DFT results

MACE-MPA-0 (machine-learned potential) gives Au9Cd3Pb2Sn (No. 146) a bulk modulus B0 of 65 GPa.
DFT-PBEsol predicts that Au_Zn (site 2 of 2) in HfO6SnZn2 (No. 146) (25% Au) (remark: doubtful) has a total magnetic moment per cell of 0.498 μB and a maximum local spin moment of 0.211 μB.
RPBE predicts that AlCo2Pb2 (10-10) (No. 164) (3.5 Å film) has a density of states within about 0.2 eV of the Fermi energy of 1.435 states/eV per atom.
DFT-r2SCAN predicts that Hf substituting for Ta (site 1 of 2) in LaLuTa2O8 (C2) (1 in 4) has a total magnetic moment per cell of 1 μB and a maximum local spin moment of 0.204 μB.
AM05 gives ordered Hf1.5Ti0.5SiC3 (No. 157) an orientationally averaged effective hole mass (harmonic average) of 0.596 m_0.
DFT-PBE predicts that SiTeZr (100) (No. 129) (14.9 Å film) has an E_vac − EF of 4.17 eV.
DFT-PBEsol gives C2TaZr (11-20) (No. 166) (9.6 Å film) a surface energy of 3.57 J/m^2.
DFT-PBE predicts that ordered Mg0.2Zn0.8S0.8Se0.2 (11-20) (No. 160) (3.9 Å film) has a mean nearest-neighbor separation of 2.293 Å, a film thickness t from the outermost nuclear positions of 2.806 Å and a shortest interatomic contact of 2.262 Å.
revTPSS gives GaMgO4Sc (11-20) (No. 160) (8.3 Å film) a valence band maximum below the vacuum level of 5.75 eV.
DFT-PBEsol gives HfTi7Si8 (Pm) a density of states within about 0.4 eV of the Fermi energy of 0.407 states/eV per atom.
DFT-r2SCAN gives Cu2Sb2Sr (100) (No. 129) (9.1 Å film) an E_vac − EF of 4.08 eV.
WC gives Hf_W in ordered W0.4Mo0.6N (No. 187) (12.5% Hf) a density of states within about 0.4 eV of the Fermi energy of 0.504 states/eV per atom.
DFT-PBEsol predicts that As_Ga^0 in AlAsGaN (No. 156) (36-atom cell, from the pure elements) has a formation energy of 1.72 eV.
DFT-PBE gives ordered Mg0.8Zn0.2O (No. 71) an average volume per atom of 9.7 A^3/atom.
PBE+D4 predicts that a neutral Se vacancy in zinc-blende CdSe (F-43m) (32-atom cell, Se-rich) (remark: doubtful: it includes the strain energy of another functional's geometry) has a formation energy of 2.82 eV.
MACE-MPA-0 (machine-learned potential) gives Cu_i^0 in AlInSe4Zn (No. 82) (35-atom cell, from the pure elements) a formation energy of 0.18 eV.